## silicon (001) (clean, 2x1 reconstruction), band of the Si-O stretch of OH bonded to Si (mixed with the bend of OH bonded to Si; the lower in wavenumber of 2 such; one mode per cell) at the reacting site after the step H2O(g) → OH* + H* (at the two atoms of one dimer (bare Si and bare Si)), cell area 2.4 nm²
rev-vdW-DF2 results
remark: the product may have lower forms
average length of the stretching bonds: 1.675 Å

## a-SiO2 surface at a coverage of 4.1 OH/nm², band of the antisymmetric C-H stretch of CH3 bonded to O (4 modes per cell) at the reacting site after the step O-H* + Si(nPr)(OMe)3 → O-Si(nPr)(OMe)2* + MeOH, cell area 1.5 nm²
rev-vdW-DF2 results
remark: one small patch, and a learned potential made the glass; the product may have lower forms
average length of the stretching bonds: 1.101 Å